DFT results

1. Na2SrSnCl6 (No. 146), neutral Sr_Na (site 1 of 2), calculated in a cell of 30 atoms: DFT (r2SCAN) net spin moment of the cell 1 μB, largest spin moment on one atom 0.393 μB
2. B1 AgCl(001) surface, thickness t = 13.6 Å: MACE-MPA-0 (machine-learned potential) surface energy 0.15 J/m2